First-principles data

- fluorinated (111)-oriented slab of bixbyite Y2O3 with 3.1 × 10¹⁴ fluorine atoms per cm², reaction Y* + 3 F* + Si(CH3)3(OCH3)(g) → Y vacancy + YF2(OCH3)(g) + SiF(CH3)3(g) at a top Y atom (originally bonded to 3 O and 3 F), 1.94 nm² supercell: HSE06-D3(BJ)//r2SCAN+rVV10 (remark: r2SCAN+rVV10 missed its lab check on which materials etch) overall reaction energy per atom removed 8.56 eV
- LaCl3(10-10), reaction La* + 3 Cl* + 2 N2H4(g) → La vacancy + LaCl3(N2H4)2(g) at a top La atom (originally bonded to 8 Cl), 1.96 nm² cell: r2SCAN+rVV10 (remark: not checked against measurements) overall reaction energy per atom removed 2.31 eV